Crystal & Symmetry & Theory & Shear elastic modulus [GPa] & Young modulus [GPa] & experimental value \\
\hline
La2CuAlO6 & R32 & r2SCAN+U & 79 & 208 & - \\
Al1 Cr1 Cu2 O4 & P$\bar{3}$m1, no. 164 & r2SCAN+U & 68 & 181 & - \\
Co1 Fe2 Ni1 & Fm$\bar{3}$m, no. 225 & DFT (r2SCAN) & 48 & 132 & - \\
Bi1 Fe1 Ni3 Pb3 Ti4 & R3m, no. 160 & DFT (r2SCAN) & 59 & 152 & - \\
monoclinic ZrMo$_{2}$O$_{8}$ & C2/c, no. 15 & DFT (r2SCAN) & 46 & 120 & - \\
B2 Mn1 Sc2 & P4/mbm, no. 127 & DFT (r2SCAN) & 106.5 & 245 & - \\
Mn3 Ru1 Si1 & P4/nmm, no. 129 & DFT (r2SCAN) & 78 & 190 & - \\
Cu1 Ir1 Th1 & Pnma, no. 62 & DFT (r2SCAN) & 39 & 108 & - \\
F6 K1 Mg1 Mn1 & Cccm, no. 66 & r2SCAN+U & 39 & 101 & - \\
Cr1 S1 & P6$_{3}$/mmc, no. 194 & DFT (r2SCAN) & 26 & 70 & - \\
Lu2BeO4 & I4/mmm & DFT (r2SCAN) & 132 & 329 & - \\
Fe4 Pd1 & I4/mmm, no. 139 & DFT (r2SCAN) & 64 & 171 & - \\
Mn3In3F11 & P1 & r2SCAN+U & 19 & 50 & - \\
Cr(BF4)F & C2/c & r2SCAN+U & 7 & 17 & - \\
Rb3SeS2 & P321 & r2SCAN+rVV10 & 8 & 21 & - \\
Mg1 Ni3 P2 & C2/m, no. 12 & DFT (r2SCAN) & 65 & 171 & - \\
ordered Na$_{0.8}$Li$_{0.2}$H & Immm, no. 71 & DFT (r2SCAN) & 23 & 53 & - \\
rock-salt ZnO & - & DFT (r2SCAN) & 75 & 198 & ZnO (wurtzite, P63mc): Young's modulus = 124 GPa; ZnO (zincite, P63mc): shear modulus = 44.2 GPa (polycrystal, 298 K, 99% dense, ultrasonic interferometry) \\
Co6 Ge1 In3 Rh2 Ti4 & R$\bar{3}$m, no. 166 & DFT (r2SCAN) & 83 & 214 & - \\
Fr5 In1 Te4 & C2, no. 5 & r2SCAN+rVV10 & 4 & 12 & - \\
Ca3 Li1 O6 Ru1 & R$\bar{3}$c, no. 167 & DFT (r2SCAN) & 64 & 161 & - \\
B2 H2 O5 Sr1 & P2$_{1}$, no. 4 & r2SCAN+rVV10 & 42 & 110 & - \\
monoclinic ZrO2 & P21/c & DFT (r2SCAN) & 92 & 237 & shear modulus = 96 GPa (monoclinic, polycrystal, 298 K), Young's modulus = 250 GPa (monoclinic) \\
Be4 Ni1 O5 & Pmn2$_{1}$, no. 31 & DFT (r2SCAN) & 124 & 311 & - \\